Simulation summary

Crystal & Case & Theory & Remark & ⁶⁷Zn C_Q [MHz] & EFG asymmetry parameter η \\
\hline
In-Ga-Zn oxide (amorphous, 3:1:1 metal atomic ratio) & Zn atom (bonded to 4 O; 2.29 Å from the defect) at an O vacancy (charge 0; the missing O was bonded to 2 In and 2 Zn; nearest metals Zn at 1.5 Å, In at 1.9 Å, In at 2.3 Å, Zn at 2.3 Å and Zn at 3.5 Å) & r2SCAN & such values missed their lab check; a learned potential made the glass; it may ionize in a larger cell & 26.1 & 0.61 \\